Calculations on the reaction Ru(dmpd)2* → Ru(CH3C(CH)CHC(CH2)CH3)(dmpd)* + H* on Ru(10-15) precovered with 11.8 H per nm² (1.69 nm² cell, dmpd: 2,4-dimethylpentadienyl) with optB88-vdW//rev-vdW-DF2 (remark: the same calculation in rev-vdW-DF2 missed its lab check on clean surfaces' barriers; it binds differently on the clean surface) yield a ΔE_TS relative to the clean surface (gas-phase reference for both) of 2.35 eV.
Calculations on CH₃OH* → CH₃* + OH* on the Mo(110) surface with 2.3 (EtCp) nm⁻² preadsorbed (surface cell area 1.75 nm²) with r2SCAN+rVV10//rev-vdW-DF2 (remark: the same calculation in rev-vdW-DF2 missed its lab check on clean surfaces' barriers; it binds differently on the clean surface; the clean surface's cell may differ in width) yield a ΔE_TS relative to the clean surface (gas-phase reference for both) of 0.31 eV.
Calculations on the reaction ScCp2Cl* → ScCp2* + Cl* on Al/Sc-terminated Al3Sc(111) precovered with 6.9 CH3 per nm² (surface cell area 2.03 nm²) with r2SCAN+rVV10//rev-vdW-DF2 (remark: the same calculation in rev-vdW-DF2 missed its lab check on clean surfaces' barriers; it binds differently on the clean surface) yield a ΔE_TS relative to the clean surface (gas-phase reference for both) of 1.48 eV.
Calculations on the reaction Rh(hfac)(CO)2* + O* → Rh(CF3C(O)CC(CF3)O)(CO)2* + OH* on Rh(111) precovered with 7.6 O per nm² (1.57 nm² cell, hfac: hexafluoroacetylacetonate) with r2SCAN+rVV10//rev-vdW-DF2 (remark: the same calculation in rev-vdW-DF2 missed its lab check on clean surfaces' barriers; the layer has a lower arrangement that the search missed; the barrier may be too high, as the path starts above the reactants' lowest state; the layer rearranges into a higher form than its reference, and a lower one may exist; the search may have missed a lower arrangement of the layer; the slab's lower magnetic state isn't used; the clean surface's cell may differ in width) yield a ΔE_TS relative to the clean surface (gas-phase reference for both) of 3.02 eV.